Computed values

[GGA-PBEsol] Rb2BeO2 [I4/mmm]: heat of formation = -1.73 eV per atom